First-principles data

1. SiH₄ on GaN(0001) with 75% of top Ga sites capped by OH and 25% by H₂O, coverage 0.95 per nm², intact: HSE06-D3//r²SCAN+rVV10 (remark: not checked against measurements; the slab has an unscreened polarization field; the surface is metastable, as it has a lower form; at best metastable, as a reacted form is lower in r2SCAN+rVV10) adsorption energy (negative if bound) -0.24 eV
2. amorphous InGaZnO4 (cooled at 3 K/ps), Zn atom (bonded to 4 O at 1.93 to 2.03 Å), defect-free, quenched sample 2: LAK on r²SCAN geometries (remark: such values missed their lab check; a learned potential made the glass) quadrupole coupling C_Q of ⁶⁷Zn 14.5 MHz
3. HfO2/nitrided SiO2 on Si(001), Si atom (bonded to 3 N at 1.70 to 1.74 Å and 1 O at 1.72 Å; 0.3 Å into the amorphous HfO2 from the SiO2/HfO2 interface nearest the channel's lower face) in a stack: r²SCAN ΔSCF on HSE06 geometries (remark: atoms' shifts narrowly missed their lab check; one small model of the interface; the frozen core made Si's shifts 12% too large in test molecules; includes this model's interface dipole) core-level Si 2p binding-energy shift (relative to the mean line inside the Si) 2.06 eV
4. β-trisilicon tetranitride [P6₃/m, hexagonal], defect pair of a Mg-on-Si substitution and a vacant N site, charge +1, on the N site with 3 Si at 1.73 Å, atom: Si with 3 N at 1.66 Å, 2.5 Å from the defect: r²SCAN Bader charge of Si (ground state) 2.94 e, change in the Bader charge of Si (from the perfect crystal) -0.14 e
5. pair of neutral Be and K atoms in vacuum, lowest electronic state found, positive if the K end is positive: scalar-relativistic r²SCAN dipole moment (1.3 Å apart) 5.50 D, dipole moment (1.4 Å apart) 5.86 D, dipole moment (1.5 Å apart) 6.11 D, dipole moment (1.6 Å apart) 6.28 D, dipole moment (1.8 Å apart) 6.85 D, dipole moment (2 Å apart) 6.91 D
6. pristine W(110), (cyclopentadienyl)tris(dimethylamido)hafnium adsorbed on a full inhibitor layer of 3-hexyne (bound by hexyne → C6H9* + ½ H2; 3.4 per nm²), 1.48 nm² cell: transition-state theory on optB88-vdW//r²SCAN+rVV10 (remark: not checked against measurements; with estimated vibrations) Arrhenius activation energy of molecular desorption (250 °C) 0.89 eV, log10 of the rate constant of molecular desorption in s⁻¹ (150 °C) 8.5, log10 of the rate constant of molecular desorption in s⁻¹ (250 °C) 10.6, log10 of the rate constant of molecular desorption in s⁻¹ (350 °C) 11.9
7. the gas-phase reaction LaCl3(py) → LaCl3 + pyridine, py: pyridine: ωB97M(2)//PBE0-D3(BJ) (remark: not checked against measurements) bond dissociation enthalpy at 298 K 135.4 kJ/mol
8. short-circuited W(110)/Pca2_1-Hf₀.₅Zr₀.₅O₂(001)/W(110) heterostructure, 8 cation planes thick, ordered alloy, bcc W strained to fit the film, abrupt single-domain model, polarization counted from cubic fluorite, with W in place of all the outermost cations and 1 O added for each outermost cation at its top interface, polarized toward the top interface, planes counted from the interface that the polarization points away from: r²SCAN+rVV10 (remark: not checked against measurements) density of states at the Fermi level in cation plane 1 0.11 per eV per cation, density of states at the Fermi level in cation plane 2 0.0068 per eV per cation, density of states at the Fermi level in cation plane 3 0.00036 per eV per cation, density of states at the Fermi level in cation plane 4 4.2e-05 per eV per cation, density of states at the Fermi level in cation plane 5 0.00024 per eV per cation, density of states at the Fermi level in cation plane 6 0.0029 per eV per cation